Simulation summary

## α-cristobalite SiO2(101) with 4.9 single silanols per nm², reaction O-SnCl* + Sb(SiMe3)3 → O-Sn(Sb(SiMe3)2)* + SiMe3Cl (ligand swap with a co-reactant; following O-H* + SnCl2 → O-SnCl* + HCl; the grafted Sn is bonded to one O and one OH of the surface), 1.63 nm² cell
r2SCAN+rVV10 results
remark: not checked against measurements
activation barrier relative to the adsorbed state: 1.33 eV
transition state energy with respect to the isolated reactants: 0.17 eV
reverse activation energy from the adsorbed products: 0.79 eV